Computed values

Calculations on a neutral Al interstitial in Sr2Zn7Al (P-4m2) (30-atom cell, from the pure elements) with PBEsol (remark: doubtful: it relaxed to a cell whose proportions differ from the given one's by over 8%) yield an E<sub>form</sub> of 1.10 eV.